First-principles data

Q: What does r²SCAN give for SrScHfPt₂ (space group I-4m2, #119)?
A: The volume-normalized absorption cross section of a small nanosphere in water (400–700 nm) is 20 μm²/μm³ and the volume-normalized absorption cross section of a small nanosphere in water (700–1350 nm) is 8.5 μm²/μm³.

Task: estimate the r²SCAN result for NbRhAl (space group P6₃/mmc, #194).
Answer: volume-normalized absorption cross section of a small nanosphere in water (400–700 nm) 10 μm²/μm³ and volume-normalized absorption cross section of a small nanosphere in water (700–1350 nm) 3.5 μm²/μm³